Crystal	Symmetry	System	Functional	Result
tin silicide (Sn₉Si₇)	P3m1, No. 156	(0001) biaxial strain, ε = +0.75%	MS2	density of states within about 0.4 eV of the Fermi level 0.140 states/eV per atom
Ta-Nb-Mo compound Ta₃NbMo₂	I4/mmm, No. 139	I4/mmm-type order, 67% pairs of dissimilar atoms	optB88-vdW	density of states within about 0.4 eV of the Fermi level 1.006 states/eV per atom
Mn3Ag11	C2/m	-	GGA-PBEsol	density of states within about 0.4 eV of the Fermi level 0.356 states/eV per atom; spin polarisation near the Fermi level -23.88 %; largest spin moment on one atom 3.922 μB
Pu-Al compound PuAl₃	Pm-3m, No. 221	(001) biaxial strain, ε = +4.5%	DFT-LDA	density of states within about 0.4 eV of the Fermi level 1.160 states/eV per atom; energy relative to the unstrained cell 38.45 meV/atom; mean in-plane stress, positive in tension 6.693 GPa